DFT results

Formula & Space group & System & Functional & Result \\
\hline
TiNiGe$_{2}$ & P4/nmm & (100) surface, film thickness 11.0 Å & r²SCAN & electronic DOS in a window of about ±0.2 eV centered on the Fermi energy 0.688 states/eV per atom \\
La4Zn2In & R-3m & (0001) surface, 8.4 Å film & GGA-PBEsol & electronic DOS in a window of about ±0.2 eV centered on the Fermi energy 1.380 states/eV per atom \\
Sr$_{2}$CuGa & R3m & - & HSE06 & electronic DOS in a window of about ±0.2 eV centered on the Fermi energy 0.644 states/eV per atom; Fermi velocity averaged over the Fermi surface 3.962 10⁵ m/s \\
HfPtNiIn & - & thin (110)-oriented layer, t ≈ 9 Å, outermost In atoms replaced with Cd & GGA-PBEsol & electronic DOS in a window of about ±0.2 eV centered on the Fermi energy 0.567 states/eV per atom \\
CaYS2 & P4/mmm & (110) surface, 8.3 Å film & r²SCAN & electronic DOS in a window of about ±0.2 eV centered on the Fermi energy 0.272 states/eV per atom \\
CrAl$_{3}$ & - & thin (0001)-oriented layer, t ≈ 9 Å, outermost Al atoms replaced with Ga & MS0 & electronic DOS in a window of about ±0.2 eV centered on the Fermi energy 0.501 states/eV per atom; degree of spin polarisation around E$_{F}$ -15.05 %; largest atomic spin magnetic moment 3.178 Bohr magnetons \\
ScPd$_{2}$Cu & - & thin (100)-oriented layer, approximately 10 Å in thickness, {110}-oriented in the parent tetragonal frame, silver in place of the outermost copper & r²SCAN & electronic DOS in a window of about ±0.2 eV centered on the Fermi energy 0.433 states/eV per atom \\
PdIn$_{2}$ & Fm$\bar{3}$m & (111) surface, film thickness 14.7 Å & HISS & electronic DOS in a window of about ±0.2 eV centered on the Fermi energy 0.305 states/eV per atom \\